Calculated properties

When P42/nmc tetragonal ZrO2, Ni on 3.12% of cation sites, compensating O vacancies on 1.56% of O sites (stress-free, one quasi-random Zr31NiO63 cell) is calculated with r²SCAN+rVV10, the effective coordination number of Ni is 4.8, the mean bond length of Ni is 2.066 Å, the effective coordination number of Zr is 6.7, the mean bond length of Zr is 2.154 Å, the effective coordination number of O is 3.4 and the mean bond length of O is 2.151 Å.